DFT results

HSE06 gives C on Si's site near the interface of nitrided SiO2 on 4H-SiC(11-20) (2.3 Å into the 4H-SiC from interface 1) (remark: one site in one model; shallow levels aren't counted) a thermodynamically stable charge state over the entire 4H-SiC band gap of 0.00 e.